compound & space group & system & method & remark & result & lab value \\
\hline
RhCu$_2$Al$_3$ & P4/mmm & - & MACE-MPA-0 (machine-learned potential) & - & elastic stiffness constant C$_{44}$ 87.94 GPa; Poisson's ratio (Hill) 0.337 & - \\
Hf$_2$VGe$_2$ & P4/mbm & - & DFT-LDA & - & N(E) within ~0.4 eV of E$_F$ 0.656 states/eV per atom & - \\
LaZnIn & P6$_3$mc & - & HSE06 hybrid DFT & - & N(E) within ~0.4 eV of E$_F$ 0.186 states/eV per atom & - \\
Ti$_2$Ge & P4/nmm & manganese atom occupying a titanium lattice site (5-fold site), sublattice concentration 1/16 & MACE-MPA-0 (machine-learned potential) & - & ΔE$_{sub}$ 1.56 eV & - \\
ordered Mg$_{0.75}$Zn$_{0.25}$O & Cm & sodium atom occupying a magnesium lattice site (site 1 of 3), sublattice concentration 1/12 & MACE-MPA-0 (machine-learned potential) & - & ΔE$_{sub}$ 3.36 eV & - \\
NiFe & R3m & - & DFT-LDA & - & N(E) within ~0.4 eV of E$_F$ 1.336 states/eV per atom; spin polarization near the Fermi level -26.09 %; largest local spin magnetic moment μ$_{spin}$ 2.404 μ_B & Fe0.5Ni0.5 (alloy, Fm-3m): ordered moment = 2.54 μB (single crystal, for Fe, 300 K, disordered, neutron scattering) \\
Z-phase NbCrN & - & tin atom occupying a chromium lattice site, sublattice concentration 1/8 & MACE-MPA-0 (machine-learned potential) & - & ΔE$_{sub}$ 2.03 eV & - \\
MgMnSi & P4/nmm & (100) facet, 5.7 Å thick layer & DFT-LDA & - & N(E) within ~0.2 eV of E$_F$ 0.631 states/eV per atom; spin polarization near the Fermi level -21.56 %; largest local spin magnetic moment μ$_{spin}$ 3.060 μ_B & - \\
Hg2AsCl2 & C2/m & neutral Hg-on-Cl antisite (site 2 of 3), 40-atom cell, from the pure elements & DFT (PBEsol) & - & ΔE$_f$ 1.83 eV & - \\
ordered TlBr$_{0.8}$I$_{0.2}$ & C2/m & - & HSE06 hybrid DFT & - & shortest interatomic distance 3.357 angstrom & - \\
CoPt & I4$_1$/amd & (001) facet, 9.4 Å thick layer & DFT (PBEsol) & - & mean nearest-neighbour distance 2.565 angstrom; film thickness (nucleus to nucleus) 7.511 angstrom; shortest interatomic distance 2.521 angstrom & - \\
Sc$_3$TiCo$_{16}$Au$_4$ & P-43m & - & r2SCAN meta-GGA & doubtful & formation energy -0.20 eV/atom & - \\
NbSe$_4$ & P4/mcc & (100) facet, 17.6 Å thick layer & r2SCAN meta-GGA & - & N(E) within ~0.2 eV of E$_F$ 0.267 states/eV per atom & - \\
A15 Mo3Si & Pm-3n & Nb substituting for Si, 1 in 8 & BEEF-vdW & doubtful: it includes the strain energy of another functional's geometry & ΔE$_{sub}$ 2.05 eV & - \\
ScCoC$_2$ & P4/nmm & (100) facet, 5.0 Å thick layer & MACE-MPA-0 (machine-learned potential) & - & γ$_{surf}$ 2.09 J/m2 & - \\
ordered In$_{0.125}$Ga$_{0.375}$Al$_{0.5}$P & R3m & - & r2SCAN meta-GGA & - & cell parameter a 3.903 angstrom; c-axis lattice parameter 76.62 angstrom & - \\
Ti5WZn2 & I4/mmm & - & PET-MAD-S 1.6 (machine-learned potential) & without LO-TO splitting & top zone-centre optical mode 262 1/cm & - \\
ordered Ta$_{0.5}$Nb$_{0.5}$W & Fm-3m & neutral tungsten-on-tantalum antisite defect, 32 atoms/cell & r2SCAN meta-GGA & - & N(E) within ~0.4 eV of E$_F$ 0.706 states/eV per atom & - \\
Ba$_3$Sn$_2$O$_7$ & Cmmm & - & r²SCAN+D3(BJ) & - & calculated max. energy gap near E$_F$ 2.598 eV; calculated E$_{gap}$ (HOMO-LUMO) 2.598 eV & - \\
Mg$_2$HgS$_3$ & Fdd2 & (010) facet, 12.1 Å thick layer & r2SCAN meta-GGA & - & EA 4.04 eV & - \\
Cu3SbS4 & Pmn21 & Zn substituting for Cu (site 1 of 2), 1 in 12 & DFT (PBEsol) & - & N(E) within ~0.4 eV of E$_F$ 0.380 states/eV per atom & - \\
RuCo$_4$Cu$_4$ & I4/mmm & - & PET-OMat-S (machine-learned potential) & - & formation energy 0.19 eV/atom & - \\
SrAg$_2$Zn & R-3m & (11-20) facet, 4.5 Å thick layer & r²SCAN+SOC & - & workfunction 3.52 eV & - \\
Zr$_5$BN$_4$ & I4/m & neutral vacancy on the nitrogen sublattice, supercell size: 30 atoms, reference: pure elements & HSE06 hybrid DFT & doubtful: it includes the strain energy of another functional's geometry & ΔE$_f$ 3.25 eV & - \\
Ti4Ir2Co & R-3m & - & DFT (PBEsol) & - & N(E) within ~0.2 eV of E$_F$ 0.875 states/eV per atom; spin polarization near the Fermi level 20.86 %; G$_H$ 57.61 GPa; E$_{VRH}$ 156.8 GPa; elastic stiffness constant C$_{11}$ 264.6 GPa; elastic stiffness constant C$_{12}$ 145.1 GPa & - \\
Cu$_2$Al & - & thin film exposing the (001) face, t ≈ 11 Å, outermost Al atoms replaced with In & DFT (PBEsol) & - & mean nearest-neighbour distance 2.549 angstrom; z$_{max}$ − z$_{min}$ of the atomic positions 10.06 angstrom; distance from a substituent to the closest unsubstituted atom of the slab 2.626 angstrom & - \\
AuAg$_8$ & I4/mmm & (110) facet, 18.2 Å thick layer & r²SCAN+SOC & - & workfunction 4.24 eV & - \\
In$_2$Ga$_6$As$_2$Bi$_3$Sb$_3$ & C2 & - & r2SCAN meta-GGA & - & average distance between Sb and its 4 nearest neighbours 2.705 angstrom; average distance between Bi and its 4 nearest neighbours 2.765 angstrom & - \\
SrBiO$_3$ & C2/c & arsenic atom occupying a bismuth lattice site (site 2 of 2), sublattice concentration 1/8 & HSE06 hybrid DFT & - & calculated max. energy gap near E$_F$ 1.375 eV; calculated E$_{gap}$ (HOMO-LUMO) 1.375 eV & - \\
Hf$_2$Ti$_5$N$_7$ & R-3m & - & HSE06 hybrid DFT & - & formation energy -1.78 eV/atom & - \\
Heusler MgNi$_2$In & Fm-3m & (110) facet, 4.3 Å thick layer & MGGAC & - & calculated electronic band gap 0.00 eV & - \\
PdNiAuIn$_2$ & P3m1 & (11-20) facet, 8.7 Å thick layer & HSE06 hybrid DFT & - & workfunction 4.32 eV & - \\